Relaxed structures from a DFT study of Mg substituting for Ti at the (113) twin boundary in C54 TiSi2

They can include metastable forms and reference structures, such as a clean host or a free molecule. Learned potentials proposed many of the starting structures, and made any amorphous part.

A slab (1 Mg, 96 Si and 47 Ti atoms), relaxed in r2SCAN with the first 20 atoms held:
144
Lattice="9.5151 0 0 3.6002 7.5218 0 0 0 40.75" pbc="T T F"
Si 5.832 3.123 18.405
Si 10.589 3.123 18.405
Si 4.633 6.003 18.535
Si 9.391 6.003 18.535
Ti 3.577 1.875 18.972
Ti 8.335 1.875 18.972
Si 1.158 0.936 19.682
Si 5.915 0.936 19.682
Ti 2.395 4.929 19.682
Ti 7.152 4.929 19.682
Si 4.847 6.037 20.796
Si 9.605 6.037 20.796
Si 2.337 2.722 20.983
Si 7.095 2.722 20.983
Si 7.171 7.128 21.169
Si 11.928 7.128 21.169
Ti 4.743 3.61 21.492
Ti 9.501 3.61 21.492
Ti 1.103 0.764 22.145
Ti 5.861 0.764 22.145
Si 3.62 1.437 6.501
Si 8.378 1.437 6.501
Si 5.987 4.774 6.723
Si 10.744 4.774 6.723
Si 1.207 0.368 7.071
Si 5.964 0.368 7.071
Ti 3.626 3.853 7.304
Ti 8.384 3.853 7.304
Si 5.995 2.652 7.945
Si 10.752 2.652 7.944
Ti 7.217 6.765 7.854
Ti 11.974 6.765 7.854
Si 4.798 5.711 8.593
Si 9.556 5.711 8.593
Si 3.583 1.589 8.894
Si 8.34 1.589 8.893
Si 2.405 4.487 9.411
Si 7.162 4.486 9.411
Ti 1.213 0.486 9.662
Ti 5.97 0.486 9.662
Ti 4.812 3.352 10.214
Ti 9.569 3.352 10.214
Si 7.216 6.82 10.404
Si 11.974 6.82 10.404
Si 2.438 2.229 11.027
Si 7.195 2.229 11.027
Si 4.761 5.723 11.157
Si 9.518 5.723 11.157
Si 4.736 1.112 11.78
Si 9.494 1.111 11.78
Ti 2.407 4.582 11.96
Ti 7.164 4.582 11.96
Ti 5.988 7.486 12.543
Ti 10.745 7.486 12.543
Si 4.803 3.428 12.766
Si 9.56 3.428 12.766
Si 3.641 6.334 13.338
Si 8.398 6.334 13.338
Si 2.361 2.324 13.534
Si 7.119 2.324 13.534
Si 5.945 5.223 14.091
Si 10.703 5.223 14.09
Ti 4.767 1.169 14.316
Ti 9.525 1.169 14.316
Ti 3.588 4.081 14.92
Ti 8.346 4.081 14.92
Si 2.418 0.014 15.095
Si 7.175 0.014 15.095
Si 5.989 2.917 15.717
Si 10.747 2.917 15.717
Si 3.559 6.45 15.858
Si 8.316 6.45 15.858
Si 3.535 1.816 16.439
Si 8.292 1.816 16.439
Ti 5.987 5.264 16.628
Ti 10.744 5.264 16.627
Ti 1.187 0.714 17.243
Ti 5.945 0.714 17.244
Si 3.605 4.074 17.487
Si 8.362 4.074 17.487
Si 7.144 7.067 18.029
Si 11.901 7.067 18.029
Si 2.36 4.874 22.314
Si 7.117 4.874 22.313
Si 3.532 1.902 22.947
Si 8.289 1.902 22.946
Si 4.798 5.928 23.192
Si 9.556 5.929 23.192
Si 5.937 3.078 23.69
Si 10.695 3.076 23.689
Ti 7.149 7.059 23.849
Ti 11.907 7.059 23.85
Ti 3.537 4.166 24.488
Ti 8.295 4.168 24.487
Si 1.135 0.722 24.681
Si 5.894 0.723 24.68
Si 5.936 5.322 25.296
Si 10.693 5.323 25.297
Si 3.59 1.814 25.456
Si 8.347 1.817 25.454
Si 3.602 6.433 26.023
Si 8.362 6.434 26.024
Ti 5.947 2.956 26.24
Ti 10.704 2.956 26.238
Ti 2.354 0.063 26.829
Ti 7.112 0.066 26.822
Si 3.54 4.113 27.027
Si 8.294 4.117 27.025
Si 4.715 1.212 27.62
Si 9.471 1.21 27.614
Si 5.957 5.226 27.773
Si 10.721 5.232 27.775
Si 2.405 2.305 28.385
Si 7.167 2.311 28.386
Ti 3.59 6.377 28.555
Ti 8.339 6.384 28.563
Ti 4.747 3.465 29.179
Ti 9.517 3.467 29.163
Si 5.958 7.503 29.392
Si 10.704 7.504 29.382
Si 2.342 4.621 29.899
Si 7.105 4.611 29.881
Si 4.802 1.079 30.143
Si 9.534 1.086 30.124
Si 4.743 5.749 30.73
Si 9.524 5.732 30.71
Ti 2.467 2.24 30.95
Ti 7.196 2.256 30.956
Ti 7.095 6.928 31.63
Ti 11.847 6.909 31.59
Si 9.63 3.422 31.726
Si 4.775 3.443 31.755
Si 7.305 4.469 32.245
Si 1.03 0.466 32.27
Si 5.848 0.496 32.317
Si 2.451 4.451 32.291
Si 8.602 1.809 33.206
Ti 9.497 5.642 33.246
Si 3.914 1.769 33.251
Ti 4.718 5.639 33.252
Ti 6.234 2.814 33.748
Mg 1.486 2.798 34.095
Si 7.053 5.496 34.264
Si 11.84 5.678 34.25

A slab (1 Mg, 96 Si and 47 Ti atoms), relaxed in r2SCAN with the first 20 atoms held:
144
Lattice="9.5151 0 0 3.6002 7.5218 0 0 0 40.75" pbc="T T F"
Si 5.832 3.123 18.405
Si 10.589 3.123 18.405
Si 4.633 6.003 18.535
Si 9.391 6.003 18.535
Ti 3.577 1.875 18.972
Ti 8.335 1.875 18.972
Si 1.158 0.936 19.682
Si 5.915 0.936 19.682
Ti 2.395 4.929 19.682
Ti 7.152 4.929 19.682
Si 4.847 6.037 20.796
Si 9.605 6.037 20.796
Si 2.337 2.722 20.983
Si 7.095 2.722 20.983
Si 7.171 7.128 21.169
Si 11.928 7.128 21.169
Ti 4.743 3.61 21.492
Ti 9.501 3.61 21.492
Ti 1.103 0.764 22.145
Ti 5.861 0.764 22.145
Si 3.62 1.437 6.501
Si 8.379 1.437 6.501
Si 5.986 4.774 6.722
Si 10.744 4.774 6.723
Si 1.207 0.368 7.071
Si 5.964 0.368 7.071
Ti 3.626 3.852 7.304
Ti 8.383 3.853 7.304
Si 5.995 2.652 7.944
Si 10.752 2.652 7.944
Ti 7.216 6.764 7.854
Ti 11.974 6.765 7.854
Si 4.798 5.711 8.592
Si 9.556 5.711 8.593
Si 3.583 1.589 8.893
Si 8.34 1.589 8.893
Si 2.404 4.486 9.41
Si 7.162 4.487 9.411
Ti 1.212 0.486 9.662
Ti 5.97 0.486 9.662
Ti 4.811 3.352 10.214
Ti 9.569 3.352 10.214
Si 7.216 6.82 10.404
Si 11.974 6.82 10.404
Si 2.438 2.229 11.027
Si 7.195 2.229 11.027
Si 4.76 5.723 11.157
Si 9.518 5.723 11.157
Si 4.736 1.111 11.78
Si 9.494 1.111 11.78
Ti 2.406 4.582 11.96
Ti 7.164 4.582 11.96
Ti 5.988 7.486 12.543
Ti 10.745 7.486 12.543
Si 4.803 3.428 12.766
Si 9.56 3.428 12.766
Si 3.641 6.334 13.338
Si 8.398 6.334 13.338
Si 2.361 2.324 13.533
Si 7.119 2.324 13.534
Si 5.945 5.222 14.09
Si 10.703 5.223 14.09
Ti 4.767 1.169 14.316
Ti 9.525 1.169 14.316
Ti 3.588 4.081 14.92
Ti 8.346 4.081 14.92
Si 2.418 0.013 15.095
Si 7.175 0.014 15.095
Si 5.989 2.917 15.717
Si 10.747 2.917 15.717
Si 3.559 6.45 15.858
Si 8.317 6.45 15.858
Si 3.535 1.816 16.439
Si 8.292 1.815 16.439
Ti 5.987 5.264 16.628
Ti 10.745 5.264 16.628
Ti 1.187 0.714 17.244
Ti 5.945 0.714 17.243
Si 3.605 4.074 17.487
Si 8.362 4.074 17.487
Si 7.144 7.067 18.029
Si 11.901 7.067 18.029
Si 2.36 4.874 22.314
Si 7.117 4.873 22.315
Si 3.53 1.901 22.945
Si 8.288 1.903 22.945
Si 4.797 5.93 23.192
Si 9.555 5.928 23.192
Si 5.937 3.078 23.691
Si 10.694 3.079 23.69
Ti 11.906 7.06 23.849
Ti 7.149 7.059 23.852
Ti 3.537 4.169 24.489
Ti 8.293 4.169 24.491
Si 1.135 0.722 24.681
Si 5.892 0.721 24.681
Si 5.933 5.324 25.298
Si 10.692 5.325 25.295
Si 3.587 1.816 25.453
Si 8.346 1.816 25.452
Si 3.603 6.436 26.024
Si 8.364 6.432 26.032
Ti 5.946 2.956 26.238
Ti 10.702 2.958 26.237
Ti 2.355 0.065 26.824
Ti 7.114 0.068 26.821
Si 3.537 4.116 27.024
Si 8.295 4.115 27.026
Si 4.709 1.204 27.606
Si 9.465 1.211 27.608
Si 5.959 5.237 27.775
Si 10.712 5.238 27.774
Si 2.415 2.304 28.376
Si 7.167 2.295 28.391
Ti 3.577 6.379 28.567
Ti 8.352 6.371 28.588
Ti 4.761 3.466 29.153
Ti 9.519 3.468 29.153
Si 5.943 7.498 29.387
Si 10.695 7.493 29.388
Si 2.333 4.611 29.872
Si 7.118 4.589 29.867
Si 4.783 1.086 30.113
Si 9.547 1.091 30.117
Si 4.762 5.728 30.708
Si 9.519 5.737 30.806
Ti 2.427 2.245 30.936
Ti 7.198 2.246 30.969
Ti 7.065 6.928 31.626
Ti 11.88 6.905 31.568
Si 4.807 3.406 31.717
Si 9.618 3.377 31.671
Si 5.806 0.465 32.243
Si 2.59 4.446 32.228
Si 7.187 4.472 32.25
Si 1.017 0.505 32.278
Si 3.909 1.693 33.196
Ti 4.693 5.671 33.235
Si 8.663 1.873 33.278
Mg 9.449 5.553 33.648
Ti 1.563 2.696 33.693
Ti 6.239 2.694 33.704
Si 11.941 5.177 34.397
Si 6.903 5.293 34.381

A slab (1 Mg, 96 Si and 47 Ti atoms), relaxed in r2SCAN with the first 20 atoms held:
144
Lattice="9.5151 0 0 3.6002 7.5218 0 0 0 40.75" pbc="T T F"
Si 5.832 3.123 18.405
Si 10.589 3.123 18.405
Si 4.633 6.003 18.535
Si 9.391 6.003 18.535
Ti 3.577 1.875 18.972
Ti 8.335 1.875 18.972
Si 1.158 0.936 19.682
Si 5.915 0.936 19.682
Ti 2.395 4.929 19.682
Ti 7.152 4.929 19.682
Si 4.847 6.037 20.796
Si 9.605 6.037 20.796
Si 2.337 2.722 20.983
Si 7.095 2.722 20.983
Si 7.171 7.128 21.169
Si 11.928 7.128 21.169
Ti 4.743 3.61 21.492
Ti 9.501 3.61 21.492
Ti 1.103 0.764 22.145
Ti 5.861 0.764 22.145
Si 10.409 5.094 6.422
Si 9.405 1.323 6.693
Si 4.748 6.69 6.732
Si 2.424 1.308 6.883
Mg 3.374 3.938 6.851
Si 9.35 7.264 6.885
Si 7.018 1.644 6.99
Ti 8.427 3.766 7.29
Si 5.933 4.153 7.493
Ti 11.893 6.738 7.833
Ti 7.098 6.663 7.854
Si 10.646 2.91 8.088
Si 9.611 5.556 8.676
Si 4.596 5.622 8.86
Si 3.691 1.469 8.968
Si 8.328 1.621 8.979
Si 2.407 4.52 9.439
Ti 1.211 0.538 9.452
Si 7.25 4.474 9.477
Ti 5.995 0.43 9.571
Ti 4.819 3.382 10.169
Ti 9.573 3.384 10.28
Si 7.172 6.807 10.39
Si 11.977 6.829 10.409
Si 2.426 2.221 10.989
Si 7.137 2.225 11.017
Si 9.516 5.752 11.195
Si 4.786 5.715 11.257
Si 4.747 1.099 11.741
Si 9.526 1.099 11.733
Ti 2.413 4.588 11.977
Ti 7.167 4.586 11.98
Ti 10.755 7.499 12.545
Ti 6.016 7.489 12.564
Si 4.813 3.412 12.746
Si 9.575 3.425 12.796
Si 3.622 6.343 13.362
Si 8.402 6.338 13.357
Si 2.359 2.325 13.524
Si 7.115 2.325 13.539
Si 5.944 5.226 14.101
Si 10.695 5.229 14.098
Ti 4.763 1.175 14.301
Ti 9.523 1.17 14.297
Ti 3.591 4.078 14.908
Ti 8.344 4.085 14.921
Si 2.415 0.015 15.1
Si 7.171 0.013 15.097
Si 5.99 2.911 15.728
Si 10.75 2.914 15.72
Si 3.561 6.45 15.866
Si 8.32 6.45 15.868
Si 3.539 1.814 16.438
Si 8.297 1.814 16.435
Ti 5.987 5.264 16.631
Ti 10.743 5.264 16.633
Ti 1.189 0.714 17.246
Ti 5.946 0.714 17.245
Si 3.603 4.074 17.483
Si 8.362 4.073 17.489
Si 7.141 7.067 18.034
Si 11.898 7.069 18.031
Si 2.359 4.873 22.314
Si 7.116 4.873 22.314
Si 3.53 1.903 22.947
Si 8.288 1.902 22.947
Si 4.798 5.929 23.192
Si 9.555 5.928 23.192
Si 5.938 3.076 23.69
Si 10.696 3.076 23.69
Ti 7.149 7.059 23.849
Ti 11.907 7.059 23.85
Ti 3.537 4.167 24.487
Ti 8.294 4.167 24.487
Si 1.135 0.722 24.682
Si 5.892 0.722 24.682
Si 5.936 5.321 25.294
Si 10.693 5.321 25.294
Si 3.589 1.814 25.456
Si 8.347 1.814 25.456
Si 3.602 6.434 26.025
Si 8.36 6.434 26.025
Ti 5.944 2.955 26.238
Ti 10.702 2.954 26.239
Ti 2.353 0.064 26.827
Ti 7.111 0.063 26.827
Si 3.537 4.113 27.023
Si 8.294 4.113 27.023
Si 4.708 1.211 27.62
Si 9.466 1.21 27.62
Si 5.956 5.232 27.771
Si 10.713 5.232 27.771
Si 2.408 2.305 28.387
Si 7.166 2.305 28.387
Ti 3.584 6.38 28.567
Ti 8.341 6.38 28.566
Ti 4.76 3.462 29.155
Ti 9.518 3.462 29.155
Si 5.946 7.505 29.391
Si 10.703 7.505 29.391
Si 2.343 4.603 29.873
Si 7.1 4.603 29.873
Si 4.792 1.081 30.144
Si 9.549 1.081 30.144
Si 4.756 5.742 30.722
Si 9.513 5.742 30.722
Ti 2.424 2.243 30.959
Ti 7.182 2.243 30.959
Ti 7.083 6.908 31.614
Ti 11.841 6.908 31.614
Si 4.834 3.434 31.695
Si 9.592 3.434 31.695
Si 2.539 4.46 32.239
Si 7.297 4.46 32.239
Si 1.027 0.502 32.331
Si 5.784 0.502 32.331
Si 3.873 1.883 33.248
Si 8.63 1.883 33.248
Ti 4.718 5.644 33.245
Ti 9.475 5.644 33.245
Ti 1.469 2.779 33.714
Ti 6.226 2.78 33.714
Si 7.046 5.504 34.253
Si 11.803 5.504 34.253

A slab (96 Si and 48 Ti atoms), relaxed in r2SCAN with the first 20 atoms held:
144
Lattice="9.5151 0 0 3.6002 7.5218 0 0 0 40.75" pbc="T T F"
Si 5.832 3.123 18.405
Si 10.589 3.123 18.405
Si 4.633 6.003 18.535
Si 9.391 6.003 18.535
Ti 3.577 1.875 18.972
Ti 8.335 1.875 18.972
Si 1.158 0.936 19.682
Si 5.915 0.936 19.682
Ti 2.395 4.929 19.682
Ti 7.152 4.929 19.682
Si 4.847 6.037 20.796
Si 9.605 6.037 20.796
Si 2.337 2.722 20.983
Si 7.095 2.722 20.983
Si 7.171 7.128 21.169
Si 11.928 7.128 21.169
Ti 4.743 3.61 21.492
Ti 9.501 3.61 21.492
Ti 1.103 0.764 22.145
Ti 5.861 0.764 22.145
Si 10.563 4.94 6.5
Si 9.459 1.315 6.738
Si 2.487 1.391 6.822
Si 4.786 6.641 6.757
Si 9.43 7.128 6.845
Si 7.046 1.596 7.013
Ti 8.416 3.77 7.309
Ti 3.406 3.951 7.284
Si 5.936 4.225 7.393
Ti 7.124 6.702 7.851
Ti 11.936 6.725 7.857
Si 10.677 2.926 8.105
Si 9.57 5.552 8.704
Si 3.743 1.572 8.822
Si 4.627 5.613 8.879
Si 8.314 1.595 9.005
Ti 1.216 0.529 9.434
Si 2.349 4.516 9.495
Si 7.215 4.501 9.469
Ti 5.981 0.428 9.569
Ti 4.806 3.379 10.163
Ti 9.534 3.388 10.285
Si 7.177 6.831 10.377
Si 11.974 6.835 10.422
Si 2.453 2.214 10.96
Si 7.124 2.226 11.025
Si 9.517 5.75 11.212
Si 4.793 5.694 11.271
Si 4.744 1.1 11.737
Si 9.537 1.103 11.726
Ti 2.412 4.585 11.992
Ti 7.172 4.588 11.984
Ti 6.012 7.489 12.552
Ti 10.757 7.497 12.554
Si 4.817 3.409 12.746
Si 9.572 3.426 12.797
Si 3.622 6.346 13.364
Si 8.394 6.343 13.356
Si 2.353 2.325 13.513
Si 7.115 2.325 13.539
Si 5.941 5.222 14.099
Si 10.694 5.228 14.105
Ti 4.762 1.174 14.3
Ti 9.523 1.169 14.297
Ti 3.589 4.077 14.909
Ti 8.342 4.084 14.924
Si 2.415 0.015 15.096
Si 7.171 0.015 15.101
Si 5.989 2.911 15.727
Si 10.752 2.912 15.718
Si 3.56 6.448 15.868
Si 8.321 6.452 15.868
Si 3.538 1.813 16.436
Si 8.296 1.815 16.434
Ti 5.986 5.265 16.629
Ti 10.744 5.264 16.634
Ti 1.189 0.714 17.245
Ti 5.946 0.715 17.246
Si 3.604 4.074 17.483
Si 8.363 4.074 17.489
Si 7.141 7.068 18.031
Si 11.898 7.069 18.031
Si 2.359 4.873 22.313
Si 7.117 4.873 22.314
Si 3.531 1.903 22.947
Si 8.289 1.902 22.947
Si 4.798 5.929 23.193
Si 9.555 5.929 23.192
Si 5.938 3.076 23.689
Si 10.696 3.076 23.69
Ti 7.15 7.059 23.849
Ti 11.907 7.059 23.85
Ti 3.538 4.167 24.487
Ti 8.295 4.167 24.487
Si 1.136 0.722 24.681
Si 5.893 0.722 24.681
Si 5.937 5.321 25.294
Si 10.694 5.321 25.294
Si 3.59 1.814 25.456
Si 8.348 1.814 25.456
Si 3.603 6.434 26.025
Si 8.36 6.434 26.024
Ti 5.946 2.955 26.238
Ti 10.703 2.955 26.239
Ti 2.354 0.064 26.826
Ti 7.112 0.064 26.826
Si 3.538 4.113 27.023
Si 8.296 4.113 27.023
Si 4.71 1.211 27.62
Si 9.467 1.21 27.62
Si 5.957 5.232 27.77
Si 10.715 5.232 27.77
Si 2.41 2.305 28.387
Si 7.167 2.305 28.387
Ti 3.586 6.38 28.566
Ti 8.343 6.38 28.566
Ti 4.762 3.462 29.154
Ti 9.52 3.462 29.154
Si 5.948 7.505 29.39
Si 10.705 7.505 29.39
Si 2.345 4.603 29.872
Si 7.102 4.603 29.872
Si 4.794 1.081 30.144
Si 9.551 1.081 30.144
Si 4.758 5.742 30.721
Si 9.516 5.742 30.721
Ti 2.427 2.243 30.958
Ti 7.184 2.243 30.958
Ti 7.086 6.908 31.613
Ti 11.843 6.909 31.613
Si 4.837 3.434 31.694
Si 9.595 3.434 31.695
Si 2.542 4.461 32.238
Si 7.299 4.461 32.238
Si 1.03 0.501 32.329
Si 5.787 0.502 32.329
Si 3.878 1.882 33.248
Si 8.636 1.882 33.247
Ti 4.721 5.644 33.244
Ti 9.479 5.644 33.244
Ti 1.474 2.779 33.712
Ti 6.231 2.779 33.712
Si 7.049 5.505 34.252
Si 11.806 5.505 34.252
